{"formula": "YSI", "sg": "Pmmn", "case": "sheet, 1 layer", "xc": "HSE06+D3", "electron affinity [eV]": 3.48}
{"formula": "Sr₂CdSb₂", "sg": "Cmc2₁", "case": "(010) surface plane, 8.8 Å slab", "xc": "r2SCAN meta-GGA", "surface energy [J/m²]": 0.60}
{"formula": "Sc3PtZn3Si2", "sg": "P31m", "case": "neutral Xe interstitial, 27-atom cell, from the pure elements", "xc": "r2SCAN meta-GGA", "formation energy [eV]": 10.47}
{"formula": "ordered In₁.₅Al₁.₅BN₄", "sg": "Cmm2", "case": "neutral Vac(Al) (site 2 of 2), 32-atom host supercell", "xc": "OFR2", "net spin moment of the cell [μB]": 3, "largest spin moment on one atom [μB]": 0.466}
{"formula": "In6GaTe4Se3", "sg": "Cm", "case": "neutral In vacancy (site 5 of 6), 42-atom cell, from the pure elements", "xc": "DFT (PBEsol)", "formation energy [eV]": 0.31}
{"formula": "Sr₃Ag₃Zn₈", "sg": "C2/m", "case": "Al(Zn) (5-fold site), 1/16 substitution", "xc": "HSEsol", "density of states within about 0.4 eV of the Fermi level [states/eV per atom]": 0.383}
{"formula": "MgPd₃Cu₂", "case": "thin (101̄0)-oriented layer, t_film ≈ 7 Å, surface ∥ parent {211}_cubic", "xc": "DFT-LDA", "work function [eV]": 5.04}
{"formula": "Pd₂Au₃Sn₂", "sg": "C2/m", "case": "(010) surface plane, 8.7 Å slab", "xc": "HSE06 hybrid DFT", "remark": "doubtful", "density of states within about 0.2 eV of the Fermi level [states/eV per atom]": 0.261}
{"formula": "MgScPt6", "sg": "P4/mmm", "xc": "r2SCAN meta-GGA", "lattice constant a [Å]": 3.960, "lattice constant c [Å]": 7.878, "density [g/cm³]": 16.67, "mean distance to the nearest neighbour [Å]": 2.784, "mean distance from Pt to its 12 nearest neighbours [Å]": 2.795}
{"formula": "CuAlSSe", "sg": "Cc", "case": "(010) surface plane, 11.5 Å slab", "xc": "r2SCAN meta-GGA", "electron affinity [eV]": 3.69}
{"formula": "MgCdHg₄S₆", "sg": "Cm", "xc": "r2SCAN meta-GGA", "density [g/cm³]": 6.163, "mean distance to the nearest neighbour [Å]": 2.512, "lattice constant a [Å]": 7.200, "lattice constant b [Å]": 12.46, "lattice constant c [Å]": 6.793, "β of the conventional cell [°]": 90.02}
{"formula": "Co₂NiAl", "sg": "R3m", "case": "(112̄0) surface plane, 5.1 Å slab", "xc": "r2SCAN meta-GGA", "work function [eV]": 4.33}